a-HfO2 with a surface OH coverage of 6.7 per nm², tetrakis(dimethylamido)hafnium adsorbed on a full inhibitor layer of p-toluidine (bound by toluidine + OH* → C7H8N* + H2O; 4.2 per nm²), less one molecule per cell,, 1.19 nm² supercell
functional: transition-state theory on rev-vdW-DF2//r2SCAN+rVV10
remark: not checked against measurements; one patch of a glass that a learned potential made; with estimated vibrations
log10 of the molecular desorption rate constant in s⁻¹ at 150 °C: 11.7

pristine Ru(0001), reaction Ru(acac)2(CO)2 → Ru(acac)2(CO)* + CO* (Ru(acac)2(CO)2 = bis(acetylacetonato)dicarbonylruthenium) at a full inhibitor layer of acetic acid (bound by AcOH → C2H3O2* + ½ H2; 7.6 per nm²), less one molecule per cell,, at a gas pressure of 10 Pa, in a 1.57 nm² simulation cell
functional: transition-state theory on r2SCAN+rVV10
remark: not checked against measurements; a higher saddle may lie on the way; from a constrained structure, not a true saddle; the inhibitors move aside, over an unknown barrier; the product can fall back, so it assumes a further step that takes 1 s; the top may be a constrained point on the way into the layer; with estimated vibrations
base-10 logarithm of the per-site net rate in s⁻¹ at 150 °C, assuming no competing reactions: -23.2
base-10 logarithm of the per-site net rate in s⁻¹ at 250 °C, assuming no competing reactions: -21.8
base-10 logarithm of the per-site net rate in s⁻¹ at 350 °C, assuming no competing reactions: -20.8

SiOCH model surface of methylated a-SiO2 (2.8 Si-CH3/nm², 1.4 OH/nm²), reaction Co(CO)3(NO) → Co(CO)2(NO)* + CO at a full inhibitor layer of (dimethylamino)trimethylsilane (bound by SiMe3(NMe2) + H* → SiC3H9* + C2H7N; 0.7 per nm²), at a gas pressure of 10 Pa, in a 1.45 nm² simulation cell
functional: transition-state theory on r2SCAN+rVV10
remark: not checked against measurements; from a constrained structure, not a true saddle; one patch of a glass that a learned potential made; the slab may have a lower form; with estimated vibrations
base-10 logarithm of the per-site net rate in s⁻¹ at 150 °C, assuming no competing reactions: -12.7
base-10 logarithm of the per-site net rate in s⁻¹ at 250 °C, assuming no competing reactions: -10.2
base-10 logarithm of the per-site net rate in s⁻¹ at 350 °C, assuming no competing reactions: -8.4

amorphous Si3N4 with 4.3 NH2 and 4.3 NH per nm², carrying the product of N-H* + MoCp2H2 → N-MoH2(C5H5)* + CpH, reaction MoH2(C5H5)* + H2 → MoH3* + CpH, 1.16 nm² supercell
functional: ωB97M-V//r2SCAN+rVV10
remark: not checked against measurements; a lower path may exist; includes a rearrangement of the surface; its edge-sharing tetrahedra may be unusually reactive; one patch of a glass that a learned potential made; the slab has a lower form
activation energy from the adsorbed state: 0.80 eV